Simulation summary

Calculations on tantalum solute at the Σ5 (210)[001] coincidence-site-lattice symmetric tilt boundary in bcc tungsten (substituting for W 1.6 Å from the boundary plane, one solute atom per 0.90 nm²) with DFT (r2SCAN) (remark: this method missed its lab check) yield an energy of the segregated solute minus that of the solute on a substitutional site in bulk W of -0.25 eV.